Calculated properties

1. reaction SiOC(CH3)(CHC(CH3)(O))* → acac* + Si* on Sc/Si-terminated ScSi(010) (axes c < a < b), acac: acetylacetonate: rev-vdW-DF2 (remark: this method missed its lab check) activation energy (Ea) relative to the adsorbed reactant state 0.18 eV
2. chlorine incorporated in place of oxygen in an amorphous In-Ga-O network (In-to-Ga ratio of 1 to 2), averaged over sites: HSE06 (remark: a learned potential made the glass; not checked against measurements) Fermi level, counted upwards from the conduction band minimum, at which the ion takes two electrons and parts into a neutral O vacancy and a distant ion (charge +1) 0.48 eV
3. non-crystalline Nb₂O₅, reaction Nb-O + HF → Nb-F + H-O of one molecule with one Nb-O bond, attack on Nb bonded to 5 O, cleaving one typical 1.83 Å bond to O that bridges 2 Nb at 136°: r2SCAN+rVV10 (remark: a learned potential made the glass) change in zero-point energy on forming the prereaction complex from the gas-phase molecule and the empty glass 0.07 eV
4. bixbyite In2O3 in Ia-3, Ga on In's site next to N on O's site, charge +3, C1 symmetry, local vibrational mode: the only one, mainly a stretch of O-N: r²SCAN (remark: its lab check passed, but had no case like this) harmonic wavenumber ν̃ 1425 cm⁻¹, harmonic LVM frequency (defect nitrogen as ¹⁵N instead of ¹⁴N) 1399 cm⁻¹, harmonic LVM frequency with one ¹⁶O located 1.25 Å from the defect N replaced by ¹⁸O 1387 cm⁻¹
5. individual Bi atom on an uncovered InAs(110) substrate: r2SCAN+rVV10 (remark: this method missed its lab check on barriers) activation energy for adatom hopping in the second easiest direction 1.096 eV
6. dimerized Si₀.₅Ge₀.₅(100)-(2×1) with all dimer atoms singly capped by chlorine, etch step H(g) → H (on the site's neighbour Si), with the surface's Ge-Si parted (the first reaction of H• near the Ge-Si back bond of (*Si)2(*SiCl)GeCl), near the site: one Si that starts bonded to Si at 2.34, Ge at 2.39, Ge at 2.40 and Ge at 2.40 Å, 1.22 nm² cell: transition-state theory on RPBE//r2SCAN+rVV10 (remark: r2SCAN+rVV10 missed its lab check on barriers; another bond may react more easily; one random arrangement of the alloy; semilocal DFT tends to lower or remove radicals' barriers; the saddle may be that of another motion) log10(r/s⁻¹) for barrier crossing per vacant site from the gas at 1 Torr and 25 °C 2.3, log10(r/s⁻¹) for barrier crossing per vacant site from the gas at 1 Torr and 250 °C 3.6, log10(r/s⁻¹) for barrier crossing per vacant site from the gas at 1 Torr and 600 °C 4.3
7. *CH₂CH → *CH₂C + *H over Rh(100): rev-vdW-DF2 (remark: not checked against measurements) ΔEr (each adsorbed species calculated separately) -0.35 eV
8. amorphous Ga-Zn-O with Ga:Zn = 1:1, O atom (neighbours Ga at 1.87 Å (which has 4 O), Ga at 1.93 Å (4 O), Zn at 1.97 Å (3 O), Ga at 2.19 Å (5 O); 3.08 Å from the defect) at interstitial H (charge -1; as H on metal; nearest metals Zn at 1.6 Å, Zn at 2.2 Å, Zn at 2.4 Å, Zn at 2.8 Å and Ga at 2.8 Å): HSE06 on r2SCAN geometries (remark: such values missed their lab check; a learned potential made the glass; usually not the lowest form at this charge; includes a lasting rearrangement of the glass) C_Q(¹⁷O) 2.82 MHz, η (EFG) 0.68
9. non-polar orthorhombic HfO₂ (space group Pbcn) doped with 6.25 cat.% Ho and charge-balanced by oxygen vacancies on 1.56% of oxygen sites, fully relaxed Hf₃₀Ho₂O₆₃ supercell, one special quasi-random structure: r²SCAN (remark: not checked against measurements) energy difference from the polar Pca2_1 phase, E − E(Pca2_1) 49.6 meV per formula unit
10. reaction CHC* → CH* + C* on Al/Cu-terminated η2-CuAl(001) (axes b < c < a): rev-vdW-DF2 (remark: this method missed its lab check; the surface itself rearranges) activation energy (Ea) relative to the adsorbed reactant state 1.75 eV
11. amorphous In-Zn-O with In:Zn = 1:5, O atom (bonded to 2 In and 2 Zn; 3.68 Å from the defect) at an O vacancy holding one H (charge -1; as H on metal; the missing O was bonded to 1 In and 3 Zn; nearest metals Zn at 1.9 Å, Zn at 2.0 Å, Zn at 2.1 Å, In at 2.6 Å and Zn at 3.1 Å): r²SCAN (remark: not checked against measurements; a learned potential made the glass; metals trap two of the electrons, and in HSE06 such forms are almost never as stable as charge +1; without the cell's charged background, about 0.2 eV higher per unit of positive charge; with the core hole its sign may differ) initial-state O 1s core-level binding energy shift relative to the O average in the defect-free film 0.26 eV, change in the atom's initial-state O 1s binding energy on introducing the defect 0.11 eV
12. amorphous In-Zn-O with In:Zn = 1:1, Zn atom (bonded to 4 O; to 5 O without the defect; 3.11 Å from the defect) at interstitial H (charge -1; as a hydroxyl; nearest metals In at 2.5 Å, In at 2.5 Å, In at 2.7 Å, Zn at 2.8 Å and In at 2.9 Å): HSE06 on r2SCAN geometries (remark: such values missed their lab check; a learned potential made the glass; it may ionize in a larger cell; metals trap two of the electrons, and in HSE06 such forms are almost never as stable as charge +1) electric quadrupole interaction constant C_Q(⁶⁷Zn) 20.9 MHz
13. electron-induced fragmentation of a free GeCl₃(NSi₂H₆) molecule into GeCl₃ + NSi₂H₆⁺ + 2e⁻ with the ion in a rearranged structure: CCSD(T)//ωB97X-D3(BJ) (remark: not checked against measurements) 0 K thermochemical threshold energy 9.78 eV
14. amorphous In-Zn-O with In:Zn = 5:1, O atom (bonded to 3 In at 2.07 to 2.14 Å), undefected host, quenched structure no. 7: r2SCAN with semicore states (remark: such values missed their lab check; a learned potential made the glass) C_Q(¹⁷O) 3.76 MHz
15. cleavage of SiH₂I₂* into SiH₂I* + I* on a NbSi₂(101̄2) slab terminated by Si and pre-covered by 7.8 CH₃O per nm², surface cell area 1.53 nm²: r2SCAN+rVV10//rev-vdW-DF2 (remark: the same calculation in rev-vdW-DF2 missed its lab check on clean surfaces' barriers; the saddle has no imaginary mode on a rigid slab; the surface itself rearranges; the layer rearranges into a higher form than its reference, and a lower one may exist; it binds differently on the clean surface) change in transition-state energy from the clean surface, with both energies relative to the gas 4.03 eV
16. amorphous In-Zn-O with In:Zn = 2:1, In atom (bonded to 6 O; 2.74 Å from the defect) at an O vacancy holding two H (charge +2; as one H on metal and a hydroxyl; the missing O was bonded to 2 In and 2 Zn; nearest metals Zn at 2.2 Å, In at 2.2 Å, Zn at 2.3 Å, In at 2.6 Å and In at 2.9 Å): HSE06 on r2SCAN geometries (remark: such values missed their lab check, which had only other elements; a learned potential made the glass; includes a lasting rearrangement of the glass; the sign means little, as η is near 1) indium-115 quadrupolar coupling C_Q -216 MHz